Formula; Space group; Method; net magnetic moment μ [μ_B/atom]
ordered ThCd0.5Zn0.5AsN; R-3m, No. 166; r2SCAN+rVV10; 0.00
Be1 Li2 Pd2; Pm, No. 6; r2SCAN; 0.00
LiMg7Hg7MoSe8S8; Pm; r2SCAN+rVV10; 0.00
Au2 Ba1 Ge1 S4; I222, No. 23; r2SCAN; 0.00
Ba2 Mg1 O9 Sr1 Ta2; P6_3/mmc, No. 194; r2SCAN; 0.00
O3 Sr1; Aea2, No. 41; r2SCAN; 0.00
Ba3 O14 P2 Te1 Zn3; P321, No. 150; r2SCAN+rVV10; 0.00
Pd1 S2 Se2 Sn1 Sr1; P4/nbm, No. 125; r2SCAN; 0.00
Hf2NbN3; Cmcm; r2SCAN; 0.00
AlN; F-43m; HSE06; 0.00
As18 Cs1 Sc21 Te6; P-31m, No. 162; r2SCAN+rVV10; 0.00
Os3 Ru2 V1; P-62m, No. 189; r2SCAN; 0.00